First-principles data

Compound & Space group & Functional & Mean distance from the O site to its 6 nearest neighbours [Å] \\
\hline
Y4PSe2O & P2/m, No. 10 & r²SCAN & 2.566 \\